{"compound": "Tl3TaS4", "space_group": "P-43m", "method": "r²SCAN", "density ρ [g cm⁻³]": 3.36, "energy relative to the most stable decomposition products [meV/atom]": 91, "cohesive energy per atom [eV atom⁻¹]": 3.98}
{"compound": "Sc₆NiSi₃", "space_group": "P2₁/m", "method": "GGA-PBE", "atomic volume [A^3/atom]": 19.9}